Calculated properties

r2SCAN+SOC gives electrons in Sr2GeSe2S2 [Ama2] a Seebeck coefficient at 600 K and a carrier concentration of 1e+21 cm⁻³ of -30 μV/K. HSE06+SOC predicts that p-type carriers in Bi2MgF12 [P-1] (remark: The holes are so heavy that they may hop rather than move in bands, which the calculation assumes) has a Seebeck coefficient at 600 K and a carrier concentration of 1e+18 cm⁻³ of 825 μV/K, a Seebeck coefficient at 600 K and a carrier concentration of 1e+19 cm⁻³ of 627 μV/K, a Seebeck coefficient at 600 K and a carrier concentration of 1e+20 cm⁻³ of 429 μV/K and a Seebeck coefficient at 600 K and a carrier concentration of 1e+21 cm⁻³ of 236 μV/K. r2SCAN+SOC gives p-type carriers in Sb2TeSe2 [R-3m] (remark: The undoped crystal's own electrons and holes change the coefficient by 10 μV/K or more up to 10¹⁹ per cm³ at 600 K and up to 10²⁰ at 900 K, and the second set's often at heavier doping and lower temperature too. Those values, of which some even have their sign reversed, hang on the gap, and on giving electrons and holes the same relaxation time. r2SCAN usually makes a gap too narrow. HSE06 gives these bands a gap of 0.50 eV) a Seebeck coefficient at 600 K and a carrier concentration of 1e+18 cm⁻³ of 177 μV/K. HSE06+SOC gives electrons as charge carriers in Ba6Nb2O11 [P1] a Seebeck coefficient at 600 K and a carrier concentration of 1e+18 cm⁻³ of -708 μV/K, a Seebeck coefficient at 600 K and a carrier concentration of 1e+19 cm⁻³ of -510 μV/K, a Seebeck coefficient at 600 K and a carrier concentration of 1e+20 cm⁻³ of -312 μV/K and a Seebeck coefficient at 600 K and a carrier concentration of 1e+21 cm⁻³ of -122 μV/K. r2SCAN+SOC predicts that p-type carriers in YAsOSe2 [P4/nmm] (remark: The undoped crystal's own electrons and holes change the coefficient by 10 μV/K or more up to 10¹⁸ per cm³ at 300 K, up to 10¹⁹ at 600 K and up to 10²⁰ at 900 K, and the second set's often at heavier doping and lower temperature too. Those values, of which some even have their sign reversed, hang on the gap, and on giving electrons and holes the same relaxation time. r2SCAN usually makes a gap too narrow) has a Seebeck coefficient at 600 K and a carrier concentration of 1e+18 cm⁻³ of -1 μV/K. r2SCAN+SOC gives electrons as charge carriers in IrGa2 [Cmcm] (remark: The undoped crystal's own electrons and holes change the coefficient by 10 μV/K or more up to 10²¹ per cm³ at 300 K, up to 10²¹ at 600 K and up to 10²¹ at 900 K, and the second set's often at heavier doping and lower temperature too. Those values, of which some even have their sign reversed, hang on the overlap, and on giving electrons and holes the same relaxation time. HSE06 gives these bands no gap) a Seebeck coefficient at 600 K and a carrier concentration of 1e+20 cm⁻³ of 2 μV/K and a Seebeck coefficient at 600 K and a carrier concentration of 1e+21 cm⁻³ of 5 μV/K. r2SCAN+SOC gives p-type carriers in BaCaGaF7 [P2/c] (remark: The holes are so heavy that they may hop rather than move in bands, which the calculation assumes) a Seebeck coefficient at 600 K and a carrier concentration of 1e+18 cm⁻³ of 780 μV/K, a Seebeck coefficient at 600 K and a carrier concentration of 1e+19 cm⁻³ of 582 μV/K, a Seebeck coefficient at 600 K and a carrier concentration of 1e+20 cm⁻³ of 383 μV/K and a Seebeck coefficient at 600 K and a carrier concentration of 1e+21 cm⁻³ of 181 μV/K. HSE06+SOC gives p-type carriers in Bi4Te3S3 [R3m] a Seebeck coefficient at 600 K and a carrier concentration of 1e+18 cm⁻³ of 6 μV/K and a Seebeck coefficient at 600 K and a carrier concentration of 1e+19 cm⁻³ of 55 μV/K.